Computed values

* monoclinic HfO2, space group P21/c, doped with yttrium (6.25% of cation sites) and containing 1.56% compensating oxygen vacancies, clamped to the polar phase's (001) plane at -2% biaxial strain, in its own lowest orientation, one quasi-random Hf30Y2O63 cell: HSE06 on r2SCAN+rVV10 geometries (remark: not checked against measurements) highest filled level relative to the polar Pca21 film's (aligned at the anions) -0.12 eV, lowest empty level relative to the polar Pca21 film's (aligned at the anions) 0.10 eV
* monoclinic HfO2, space group P21/c, doped with lanthanum (12.5% of cation sites) and containing 3.12% compensating oxygen vacancies, clamped to the polar phase's (001) plane at +2% biaxial strain, in its own lowest orientation, one quasi-random Hf28La4O62 cell: HSE06 on r2SCAN+rVV10 geometries (remark: not checked against measurements; the polar phase is strongly distorted) highest filled level relative to the polar Pca21 film's (aligned at the anions) 0.02 eV, lowest empty level relative to the polar Pca21 film's (aligned at the anions) -0.09 eV
* antipolar orthorhombic (Pbca) HfO2 doped with 12.5 cat.% Ce, clamped to the polar phase's (001) plane at -2% biaxial strain, in its own lowest orientation, one quasi-random Hf28Ce4O64 cell: HSE06 on r2SCAN+rVV10 geometries (remark: not checked against measurements) highest filled level relative to the polar Pca21 film's (aligned at the anions) -0.16 eV, lowest empty level relative to the polar Pca21 film's (aligned at the anions) -0.17 eV